Calculated properties

Y-Rh-Sn compound YRh2Sn in I4/mmm, (1 0 0) surface plane, 6.7 Å thin film by r2SCAN+SOC => calculated band gap 0.00 eV
tungsten molybdenum chromium carbide WMoCrC3 in P3m1 by hybrid DFT (HSE06) => calculated band gap 0.00 eV